Computed values

Crystal; Symmetry; Case; Functional; Remark; Result
Li2TaSbO6; P4/m; -; MACE-MPA-0 (machine-learned potential); without LO-TO splitting; top zone-centre optical mode 823 cm⁻¹
BaAl2TiO6; P4/mmm; -; r2SCAN meta-GGA; -; electron effective mass m* 1.04 mₑ
YSc4GaN6; P4mm; uniaxial [001] strain of -1%; DFT (PBEsol); -; mean atomic volume 12 Å^3/atom
Ba2SnTiO6; Fm-3m; +2% (001) biaxial strain, out-of-plane dimension fixed; DFT (PBE); -; computed VBM–CBM gap 2.3 eV